Calculated properties

At the r2SCAN+rVV10 level, the trigonal Cd$_{2}$TeSe (10$\bar{1}$2) surface [P3m1] (terminated by a half-occupied layer of Cd over Se, from the bulk band edges) shows an electron affinity (EA) of 5.08 eV.